| Formula | Space group | Case | Theory | Calculated lowest direct bandgap [eV] |
|---|---|---|---|---|
| Hg2ZnTe3 | C2 | +1% biaxial strain parallel to (100) | PBE0@PBE | 1.822 |